crystal; symmetry; case; method; remark; result
BN; F-43m; interstitial Cl; DD-RSH-CAM; this charge state isn't settled; shortest Cl–B separation, defect charge +2 1.62 Å
cubic BAs; F-43m; interstitial Cl; DFT-r2SCAN; -; "shortest Cl–B separation, defect charge +1 1.72 Å; shortest Cl–B separation, defect charge -1 1.79 Å"